DFT results

Within r2SCAN+rVV10, an inhibitor layer of tris(dimethylamino)(methyl)silane (bound by SiMe(NMe2)3 → SiC7H20N3* + ½ H2) on bare TiN(100) (1.78 nm² cell, 0.6 molecules per nm²) (remark: its electronic state is in doubt; this layer may not form) is found to have a fraction of the surface shadowed by the molecules' van der Waals spheres of 0.33, a maximum pinhole diameter of 9.6 Å and an average layer height above the surface, taken at the molecules' uppermost atoms of 5.5 Å.